According to HSEsol, a sheet of GeCrTe3 has a VBM depth below vacuum of 5.3 eV.
At the PBEsol+D3(BJ) level, the monoclinic Sn2SiGe3(010) surface in Cm (hydrogen-terminated film, 8.4 Å thick) shows a VBM depth below vacuum of 4.5 eV.
According to HSE06@PBE, the (11-20) surface of Zn2STe in R3m (6.1 Å film) has a VBM depth below vacuum of 6.1 eV.
According to PBE0@PBE, a nanosheet of monoclinic As2Se3 in C2/m (4-layer) has a VBM depth below vacuum of 5.7 eV.
According to HSE06 hybrid DFT, the trigonal LiCuClBr(11-20) surface in P3m1 (7.8-Å-thick slab) has a VBM depth below vacuum of 6.5 eV.
At the HSE06@PBE level, a nanosheet of GaSe shows a VBM depth below vacuum of 5.9 eV.
At the revPBE level, a nanosheet of Sn3Te4Se2 shows a VBM depth below vacuum of 5.3 eV.
According to AM05, the rhombohedral ordered Cd0.5Hg0.5Se0.5Te0.5(11-20) surface in R3m (4.5-Å-thick slab) has a VBM depth below vacuum of 5.3 eV.
According to PBEsol+D3(BJ), the trigonal MgZn2S2Se(11-20) surface in P3m1 (3.9-Å-thick slab) has a VBM depth below vacuum of 6.2 eV.
At the r2SCAN meta-GGA level, the rhombohedral YAlO3(11-20) surface in R-3c (5.3-Å-thick slab) shows a VBM depth below vacuum of 6.6 eV.
At the DFT-LDA level, the wurtzite AlP(10-10) surface in P63mc (13.5-Å-thick slab) shows a VBM depth below vacuum of 5.7 eV.
At the DFT (PBE) level, the tetragonal InTe(101) surface in I4/mcm (8.3-Å-thick slab) shows a VBM depth below vacuum of 4.5 eV.